Simulation summary

With r2SCAN+U, we obtain for NiIr3O6 in P2/m a B0 of 234 GPa.
Calculations on monoclinic TiNb₂Te₆ in C2/m with r2SCAN+rVV10 yield a formation energy per atom of -0.62 eV per atom.
Calculations on monoclinic Mg₈PtBi₂ in C2/m with HSE06 yield a theoretical electronic band gap of 0.00 eV.
Calculations on tetragonal Zr₂Ru₅GaSi₂ in P4/mbm with r2SCAN yield a ⟨V_Bader⟩(Zr) of 13.1 Å³, a ⟨V_Bader⟩(Ru) of 18.4 Å³, a ⟨V_Bader⟩(Ga) of 12.8 Å³ and a ⟨V_Bader⟩(Si) of 9.6 Å³.